With DFT (PBEsol), we obtain for PdRu<sub>2</sub>Hf<sub>3</sub> (space group P4/mmm) an intrinsic resistivity at 300 K of 36.5 μΩ cm.
With r2SCAN meta-GGA, we obtain for BaCuGe2 (space group R-3m) (on the lattice of BaPdGe2) (remark: doubtful) an intrinsic resistivity at 300 K of 117.3 μΩ cm.
With DFT (PBEsol), we obtain for SnAgMg<sub>6</sub> (space group P4/mmm) (cell parameters taken from Mg<sub>6</sub>InSn) an intrinsic resistivity at 300 K of 10.7 μΩ cm.
With r2SCAN meta-GGA, we obtain for ordered MgHf<sub>0.5</sub>Zr<sub>0.5</sub>Au<sub>2</sub> (space group P4/mmm) an intrinsic resistivity at 300 K of 26.7 μΩ cm.
Calculations on InCuY (space group C2/m) with DFT (PBEsol) yield an intrinsic resistivity at 300 K of 32.5 μΩ cm.
With r2SCAN meta-GGA, we obtain for CuCaO<sub>2</sub> (space group P4/mmm) an intrinsic resistivity at 300 K of 6.4 μΩ cm.
Calculations on CaMgLa2 (space group Fm-3m) with r2SCAN meta-GGA yield an intrinsic resistivity at 300 K of 60.9 μΩ cm.
With DFT (PBEsol), we obtain for RuMo<sub>2</sub>Ti (space group I4/mmm) an intrinsic resistivity at 300 K of 19.4 μΩ cm.